{"compound": "formation of the Cl⁺ fragment ion from gaseous BCl3(OH2)⁺ by neutral loss of BCl2(OH2)", "method": "ωB97M-V//ωB97X-D3(BJ)", "remark": "not checked against measurements", "ΔE of dissociation at 0 K [eV]": 7.85}
{"compound": "anion dissociation (SiH2FI⁻ → SiH2I⁻ + F, gas phase)", "method": "ωB97M-V//ωB97X-D3(BJ)", "remark": "not checked against measurements", "ΔE of dissociation at 0 K [eV]": 4.59}
{"compound": "fragmentation of gas-phase TiF2(NH2)⁺ to NH2⁺ and neutral TiF2", "method": "ωB97M-V//ωB97X-D3(BJ)", "remark": "not checked against measurements", "ΔE of dissociation at 0 K [eV]": 6.96}
{"compound": "gas-phase dissociation SnMe2(vinyl)⁺ → SnMe(vinyl)⁺ + CH3", "method": "ωB97M-V//ωB97X-D3(BJ)", "remark": "not checked against measurements", "ΔE of dissociation at 0 K [eV]": 3.03}
{"compound": "gas-phase dissociation Si(NMe2)⁻ → Si⁻ + NMe2", "method": "ωB97M-V//ωB97X-D3(BJ)", "remark": "not checked against measurements; a ground state's spin is unsure", "ΔE of dissociation at 0 K [eV]": 2.71}
{"compound": "gas-phase dissociation MoCp2(NH2)2⁻ → MoCp2(NH2) + NH2⁻", "method": "ωB97M-V//ωB97X-D3(BJ)", "remark": "not checked against measurements; a ground state's spin is unsure", "ΔE of dissociation at 0 K [eV]": 1.83}
{"compound": "gas-phase dissociation AlMe2I⁺ → AlMe2 + I⁺", "method": "ωB97M-V//ωB97X-D3(BJ)", "remark": "not checked against measurements", "ΔE of dissociation at 0 K [eV]": 5.11}
{"compound": "the gas-phase dissociation TeCl(OMe)⁻ → Te(OMe) + Cl⁻", "method": "ωB97M-V//ωB97X-D3(BJ)", "remark": "not checked against measurements", "ΔE of dissociation at 0 K [eV]": 1.10}
{"compound": "the gas-phase dissociation TaF3(NH2)⁺ → TaF3 + NH2⁺", "method": "ωB97M-V//ωB97X-D3(BJ)", "remark": "not checked against measurements", "ΔE of dissociation at 0 K [eV]": 7.97}
{"compound": "gas-phase dissociation Sn(allyl)Cl3⁻ (in loosely held pieces) → SnCl3⁻ + allyl", "method": "ωB97M-V//ωB97X-D3(BJ)", "remark": "not checked against measurements", "ΔE of dissociation at 0 K [eV]": 0.17}
{"compound": "anion dissociation (SiH(CF3)⁻ → Si(CF3)⁻ + H, gas phase)", "method": "ωB97M-V//ωB97X-D3(BJ)", "remark": "not checked against measurements", "ΔE of dissociation at 0 K [eV]": 3.19}
{"compound": "anion dissociation (CoCl(CO)2⁻ → Co(CO)2 + Cl⁻, gas phase)", "method": "ωB97M-V//ωB97X-D3(BJ)", "remark": "not checked against measurements; the double hybrid and the other functionals disagree; unsure, as CCSD(T) disagrees; spin-contaminated", "ΔE of dissociation at 0 K [eV]": 1.91}
{"compound": "the gas-phase dissociation GeMe2(iPr)⁺ → GeMe2⁺ + iPr", "method": "ωB97M-V//ωB97X-D3(BJ)", "remark": "not checked against measurements", "ΔE of dissociation at 0 K [eV]": 3.41}
{"compound": "gas-phase dissociation TaF5(thf)⁻ → TaF4(thf) + F⁻", "system": "thf: tetrahydrofuran", "method": "ωB97M-V//ωB97X-D3(BJ)", "remark": "not checked against measurements", "ΔE of dissociation at 0 K [eV]": 3.42}
{"compound": "the gas-phase dissociation BH(NMe2)2⁺ → BH(NMe2) + NMe2⁺", "method": "ωB97M-V//ωB97X-D3(BJ)", "remark": "not checked against measurements; a ground state's spin is unsure; the ion is taken intact, though it has a lower isomer", "ΔE of dissociation at 0 K [eV]": 5.96}
{"compound": "the gas-phase dissociation SiH(NiPr2)⁻ → Si(NiPr2)⁻ + H", "method": "ωB97M-V//ωB97X-D3(BJ)", "remark": "not checked against measurements; a ground state's spin is unsure; more diffuse functions might bind the anion more", "ΔE of dissociation at 0 K [eV]": 3.22}
{"compound": "gas-phase dissociation Mo(NtBu)(NH2)⁻ → Mo(NtBu) + NH2⁻", "method": "ωB97M-V//ωB97X-D3(BJ)", "remark": "not checked against measurements; a ground state's spin is unsure", "ΔE of dissociation at 0 K [eV]": 4.20}
{"compound": "anion dissociation (AsCl3⁻ → AsCl2⁻ + Cl, gas phase)", "method": "ωB97M-V//ωB97X-D3(BJ)", "remark": "not checked against measurements; a ground state's spin is unsure", "ΔE of dissociation at 0 K [eV]": 3.16}
{"compound": "gas-phase dissociation AlCl(NiPr2)⁺ → AlCl + NiPr2⁺ (rearranged)", "method": "ωB97M-V//ωB97X-D3(BJ)", "remark": "not checked against measurements", "ΔE of dissociation at 0 K [eV]": 0.67}
{"compound": "gas-phase dissociation FeCp(NH2)⁻ → FeCp⁻ + NH2", "method": "ωB97M-V//ωB97X-D3(BJ)", "remark": "not checked against measurements", "ΔE of dissociation at 0 K [eV]": 3.48}
{"compound": "gas-phase fragmentation of the loose ion–neutral complex C2F5CH2OH⁻ to H⁻ + CF3CF2CHOH", "system": "parent molecule: 2,2,3,3,3-pentafluoro-1-propanol", "method": "ωB97M-V//ωB97X-D3(BJ)", "remark": "not checked against measurements", "ΔE of dissociation at 0 K [eV]": 3.44}
{"compound": "formation of the F⁺ fragment ion from gaseous GeFBr⁺ by neutral loss of GeBr", "method": "ωB97M-V//ωB97X-D3(BJ)", "remark": "not checked against measurements", "ΔE of dissociation at 0 K [eV]": 12.44}
{"compound": "anion dissociation (IrHCl2⁻ → IrCl2⁻ + H, gas phase)", "method": "ωB97M-V//ωB97X-D3(BJ)", "remark": "not checked against measurements", "ΔE of dissociation at 0 K [eV]": 2.57}
{"compound": "the gas-phase dissociation WF5(NEtMe)⁻ → WF5 + NEtMe⁻", "method": "ωB97M-V//ωB97X-D3(BJ)", "remark": "not checked against measurements", "ΔE of dissociation at 0 K [eV]": 5.07}
{"compound": "anion dissociation (FeI2⁻ → FeI⁻ + I, gas phase)", "method": "ωB97M-V//ωB97X-D3(BJ)", "remark": "not checked against measurements", "ΔE of dissociation at 0 K [eV]": 4.02}
{"compound": "gas-phase dissociation Ru(allyl)2(cod)⁻ (rearranged) → Ru(allyl)2⁻ + cod", "system": "cod: 1,5-cyclooctadiene", "method": "ωB97M-V//ωB97X-D3(BJ)", "remark": "not checked against measurements; the ion is at best metastable", "ΔE of dissociation at 0 K [eV]": 1.16}
{"compound": "the gas-phase dissociation GeHI2⁺ → GeI2 + H⁺", "method": "ωB97M-V//ωB97X-D3(BJ)", "remark": "not checked against measurements", "ΔE of dissociation at 0 K [eV]": 7.30}
{"compound": "gas-phase dissociation CF2=CFCH=CH2⁺ → C2F3 + C2H3⁺", "system": "parent molecule: 1,1,2-trifluoro-1,3-butadiene", "method": "ωB97M-V//ωB97X-D3(BJ)", "remark": "not checked against measurements", "ΔE of dissociation at 0 K [eV]": 5.07}
{"compound": "gas-phase dissociation Ni(CO)3(CNMe)⁺ → Ni(CO)2(CNMe) + CO⁺", "system": "CNMe: methyl isocyanide", "method": "ωB97M-V//ωB97X-D3(BJ)", "remark": "not checked against measurements; far from the other functionals; the double hybrid and the other functionals disagree", "ΔE of dissociation at 0 K [eV]": 8.34}
{"compound": "gas-phase dissociation Sn(nBu)Cl2⁻ → SnCl2⁻ + nBu", "method": "ωB97M-V//ωB97X-D3(BJ)", "remark": "not checked against measurements", "ΔE of dissociation at 0 K [eV]": 2.41}
{"compound": "the gas-phase dissociation GeF2I2⁻ → GeF2I + I⁻", "method": "ωB97M-V//ωB97X-D3(BJ)", "remark": "not checked against measurements", "ΔE of dissociation at 0 K [eV]": 1.90}
{"compound": "gas-phase dissociation InBr3(thf)⁺ → InBr2(thf)⁺ + Br", "system": "thf: tetrahydrofuran", "method": "ωB97M-V//ωB97X-D3(BJ)", "remark": "not checked against measurements", "ΔE of dissociation at 0 K [eV]": 0.70}